Computed values

[DFT-r2SCAN] Bi3Sc4Se [Cmmm, no. 65], under 3 GPa: unit-cell edge length a = 8.234 Å, b-axis length = 11.61 Å, cell parameter along the c axis = 4.099 Å, calculated density = 7.505 g/cc, mean nearest-neighbor separation = 2.867 Å, shortest Sc–neighbor distance in the first coordination shell = 2.826 Å
[DFT-HSE06] ordered Cd0.5Hg0.5Te0.75S0.25 [P1, no. 1], -3% [001] uniaxial strain, lateral dimensions fixed: theoretical lowest direct band-gap energy E_dir = 0.758 eV, strain energy per atom = 5.397 meV atom⁻¹, uniaxial stress (+ tensile, − compressive) = -1.703 GPa
[DFT-HSE06] Be2CdZn2Se5 [I-4m2]: theoretical lowest direct band-gap energy E_dir = 2.586 eV
[DFT-r2SCAN] GaSiO3 [P-31m, no. 162], [1-100], [0001] shear strain component = +0.75%: CBM effective mass = 0.41 m0
[DFT-HSE06] Ir3NiSi2 [I-42d] (remark: doubtful: it includes the strain energy of another functional's geometry): E − E(P-4m2 ordering) = -5.098 meV atom⁻¹
[DFT-PBEsol] ordered Hf0.2Ti0.8N [I4/mmm, no. 139], [110] axis strained uniaxially by +0.75%: electronic DOS in a window of about ±0.2 eV centered on the Fermi energy = 0.411 states/eV per atom, strain energy per atom = 1.014 meV atom⁻¹, uniaxial stress (+ tensile, − compressive) = 4.178 GPa
[MACE-MPA-0 (machine-learned potential)] VRbBr3 [P63/mmc, no. 194], [1-100] axis strained uniaxially by -0.75%: strain energy per atom = 0.139 meV atom⁻¹, uniaxial stress (+ tensile, − compressive) = -0.183 GPa
[LDA (VWN)] 2H-YCuO2 [P63/mmc] (remark: doubtful): hole conductivity effective mass (directional harmonic mean) = 1.656 m0
[SCAN+rVV10] C6H8O4 [P1, no. 1], (010) biaxial strain, ε∥ = +3.6%, ε⊥ = 0 (remark: doubtful): CBM effective mass = 3.02 m0
[DFT-r2SCAN] Pb4CdS4Se [R3m, no. 160], [11-20] axis strained uniaxially by +2.25%: theoretical VBM–CBM gap = 0.8 eV
[DFT-HSE06] GaPd6Zr [Cmmm, no. 65], Cmmm atomic arrangement (remark: doubtful: it includes the strain energy of another functional's geometry): E − E(P4/mmm ordering) = 30.16 meV atom⁻¹
[DFT-r2SCAN] Ga2CuPS2 [I-4m2, no. 119], [001] axis strained uniaxially by +1.5%: CBM effective mass = 0.18 m0